Calculated properties

P42/nmc tetragonal ZrO$_2$, Cr on 12.5% of cation sites, compensating O vacancies on 3.12% of O sites, no applied stress, one SQS realization with cell contents Zr$_{28}$Cr$_4$O$_{62}$
functional: DFT (LDA)
remark: not checked against measurements; the tetragonal cell is distorted, and is tetragonal only on average
calculated band gap (counting any defect levels): 0.5 eV

Br + Zr system (two neutral atoms in free space), lowest-lying state found, measured from the free-atom dissociation limit
functional: scalar-relativistic MP2
remark: not checked against measurements
interaction energy (0.4 Å apart): 4127.1 eV
interaction energy (0.45 Å apart): 2991.3 eV
interaction energy (0.5 Å apart): 2201.3 eV
interaction energy (0.6 Å apart): 1170.2 eV
interaction energy (0.7 Å apart): 676.7 eV
interaction energy (0.8 Å apart): 420.7 eV

monoclinic gallium(III) oxide, complex formed by substitutional N on the O site and substitutional Cl on the O site, lowest formation energy configuration for each q
functional: DD-r²SCAN
remark: the supercell may bias an open shell's anisotropy; not checked against measurements
lowest principal value of the elastic dipole (positive if it expands the crystal) (charge +1, Fermi level at the valence band top): 12.4 eV
middle principal value of the elastic dipole (positive if it expands the crystal) (charge +1, Fermi level at the valence band top): 15.7 eV
highest principal value of the elastic dipole (positive if it expands the crystal) (charge +1, Fermi level at the valence band top): 17.1 eV

K adatom on free-standing O-doped 1H-WSe$_2$ monolayer (one upper-face Se replaced by O), transition state for permeation through the layer
functional: r²SCAN+rVV10
height above the sheet's mid-plane: -0.61 Å
Bader charge of K: 0.63 e
Hirshfeld moment of K: 0.03 μB
net spin moment: 1 μB
shortest K-O distance: 2.33 Å
shortest K-W distance: 2.46 Å